Computed values

compound; symmetry; case; theory; remark; surface energy [J/m²]
Fe4PtNi; Pmmm; (110) facet, film thickness 8.3 Å; HSE06 hybrid DFT; doubtful: it includes the strain energy of another functional's geometry; 1.82
In2SbTe; P4/mmm; (110) facet, film thickness 6.1 Å; MACE-MPA-0 (machine-learned potential); -; 0.17
BaVAsO6; P312; (11-20) surface, 10.0 Å film; HSE06 hybrid DFT; -; 0.12
NbW2Mo4; I4mm; (100) facet, film thickness 6.3 Å; r2SCAN meta-GGA; doubtful: the cells may differ in a second way, such as a distortion that only some of them made, so their differences needn't come from the stated change; 3.66
Ti4CuAl3; R3m; (11-20) facet, film thickness 4.3 Å; HSE03; doubtful: it includes the strain energy of another functional's geometry; 1.68
RuAgO4; P-1; (010) surface, 9.6 Å film; r2SCAN+D3(BJ)-ATM; doubtful: it includes the strain energy of another functional's geometry; 0.50
K2AgVS4; Fddd; (010) surface, 9.6 Å film; r2SCAN meta-GGA; -; 0.28
Ga4AlP4As; I-4m2; (100) surface, 7.8 Å film; r2SCAN+D3(BJ); doubtful: it includes the strain energy of another functional's geometry; 1.03